Compound; Symmetry; Functional; B0 [GPa]
B₇NP₆; R3; PET-OMat-S+D3(BJ) (machine-learned potential); 177
CoHfP; P6̄m2; HSE; 207